{"formula": "monoclinic GaAl7N8", "sg": "Cm", "xc": "r2SCAN", "rms displacement along one axis (N, 0 K) [pm]": 4.7, "rms displacement along one axis (N, 300 K) [pm]": 5.8, "rms displacement along one axis (Al, 0 K) [pm]": 4.1, "rms displacement along one axis (Al, 300 K) [pm]": 5.5, "rms displacement along one axis (Ga, 0 K) [pm]": 3.4, "rms displacement along one axis (Ga, 300 K) [pm]": 5.5}